compound; space group; system; functional; remark; result
reaction [GeCl₃(OH)] + Cl⁻ + H⁺ ⇌ [GeCl₄] + H₂O in aqueous solution; -; -; ωB97M-V/SMD//B3LYP-D4 with no outer waters and a literature proton hydration energy; not checked against measurements, and ωB97M-V/SMD's mean absolute error on binding constants is 8.1 log units; "common logarithm of the reaction equilibrium constant at 25 °C 0.0; standard Gibbs free energy change for the reaction at 25 °C 0.1 kJ mol⁻¹"
gas-phase reaction In(NEtMe)3 + NH3 → In(NH2)(NEtMe)2 + HNEtMe; -; -; r2SCAN-D4//PBE0-D3(BJ); not checked against measurements; reaction enthalpy at 298 K -0.3 kJ mol⁻¹
CH₂CCH₂* → CH₂C* + CH₂* on Ni-terminated δ-Ni₂Si(100) (b < a < c); -; -; harmonic transition-state theory on r2SCAN+rVV10//rev-vdW-DF2; the same calculation in rev-vdW-DF2 missed its lab check on barriers; "log₁₀ of the forward rate constant k_f (s⁻¹) at 200 °C 2.4; log₁₀ of the forward rate constant k_f (s⁻¹) at 300 °C 4.2; log₁₀ of the forward rate constant k_f (s⁻¹) at 400 °C 5.4; log10(k_rev/s⁻¹) at 300 °C, per site at unit coverages 6.0; log₁₀ of the surface reaction probability per collision from the gas phase at 300 °C 0.0"
W (tungsten); Pm3̄n; Cu in solid solution; r²SCAN; this method missed its lab check on differences between solutes; equilibrium vacancy-mechanism diffusion activation energy Q, measured from its lowest-energy site 6.67 eV
Si (Fd-3m) with As on 0.781% of the Si sites (3.9×10²⁰ cm⁻³); -; periodic array of neutral dopants, at the undoped r2SCAN lattice, no spin-orbit coupling; HSE06 on r2SCAN geometries; not checked against measurements; E_F − E_CBM 0.160 eV
the transition state for diffusion of H into the Co/Si-terminated CoSi2(110) surface; -; 1.2 H atoms/nm², between its most stable site up to 2.15 Å deep and that 2.15 to 4.3 Å deep; rev-vdW-DF2; -; "maximum host-atom displacement Δr_max 0.36 Å; host strain energy E_strain 0.46 eV"
zinc-blende Si₀.₅Ge₀.₅; F4̄3m; point defect Mnᵢ, ordered compound, not a random alloy, M_tot(q = +1) = 4 μB, M_tot(q = 0) = 3 μB; r²SCAN; "the spin is unsure; the carrier changes its orbital on the way; from an extrapolated curve; such barriers missed their lab check, and real ones can be far lower"; "classical activation energy for electron capture at charge +1, from the CC diagram 0.11 eV; ΔE_b for hole capture, q = 0 (classical, from potential energy curves along the configuration coordinate) 0.79 eV"
Cu ad-cluster of 3 atoms on Si(110) with full H termination, one H to each top Si atom; -; most favorable adsorption geometry found, cluster unreacted with the surface; r2SCAN+rVV10; "this method missed its lab check; rests on an intact structure that is metastable against reacting with the surface"; "energy gain per atom on clustering of isolated adatoms (positive if clustering is favourable) 0.39 eV; detachment energy of one atom to an isolated adatom 0.65 eV; ΔE per atom relative to bulk metal 1.96 eV; cohesive energy per atom of the adsorbed cluster, including its bonding to the surface, vs. free atoms (positive = bound) 2.18 eV"